First-principles data

Zr₃Co₂Cu (P4/mmm) was studied in MACE-MPA-0 (machine-learned potential), where its lowest optical phonon frequency at Γ (imaginary shown as negative) equals 46.35 1/cm.

A neutral F self-interstitial (Fᵢ) in FrRuF₆ (R-3m) (24-atom cell) was studied in DFT (PBEsol) (remark: doubtful: the moment doesn't fit the electron count, so bands are partly filled on this k-mesh), where its total spin moment per cell equals 9.067 μ_B and its largest atomic spin magnetic moment equals 1.643 μ_B.

Within hybrid DFT (HSE06), the (11-20) surface of Mg2Ag3In (P-3m1) (7.0 Å film) is found to have a calculated energy gap of 0.0 eV.

Within DFT (PBEsol), Pt incorporated on the Al sublattice (Pt_{Al}) (6-fold site) in sillimanite (Al₂SiO₅) (1 in 8) is found to have a substitution energy of 8.4 eV.

Within DFT (r2SCAN), Ag incorporated on the Cd sublattice (Ag_{Cd}) in CdZn₃O₄ (Pmn2₁) (1 in 4) is found to have a substitution energy of 3.1 eV.

A neutral Rh vacancy (site 3 of 3) in Sr8Rh5 (Pm-3m) (26-atom cell) was studied in DFT (r2SCAN), where its average outward breathing displacement of the defect's nearest neighbours equals 0.123 Å and its maximum host-atom displacement equals 0.126 Å.

Within TASK, the (110) surface of SrMg2Y (P4/mmm) (5.6 Å film) is found to have an electronic DOS in a window of about ±0.2 eV centered on the Fermi energy of 0.808 states/eV per atom.

tetragonal rutile tin dioxide(101) (10.7 Å film) was studied in WC, where its valence band maximum below the vacuum level equals 7.2 eV. When SnO2 (P42/mnm) is measured, the ionisation energy is 8.6 eV.